(-111)-oriented monoclinic HfO2 after surface hydroxylation (2.3 × 10¹⁴ terminal and 2.3 × 10¹⁴ bridging OH groups/cm²), O atom (bonded to H and C; accepting an H bond from O) of intact adsorbed hexafluoroacetylacetone (enol), 0.76 nm⁻² coverage | r²SCAN on r²SCAN+rVV10 geometries (remark: at best metastable, as a reacted form is lower; a bond of the surface opens) | Bader charge of O (ground state) -1.18 e | Bader charge of O (with the core hole, counting its charge) -0.79 e | adsorbate's gain of Bader electrons with the core hole (which overstates the charge transfer) 0.21
dried amorphous SiO2, with strained, exposed Si and 1.4 free OH per nm², O atom (in C3H6O; bonded to C, and to Si of the surface) of reacted acetone (inserted into a surface Si-O bond), coverage 0.69 per nm² | r²SCAN on r²SCAN+rVV10 geometries (remark: one small patch, and a learned potential made the glass; the surface is metastable, as it has a lower form; other products may be lower) | Bader charge of O (ground state) -1.41 e | Bader charge of O (with the core hole, counting its charge) -0.80 e | adsorbate's gain of Bader electrons with the core hole (which overstates the charge transfer) 0.25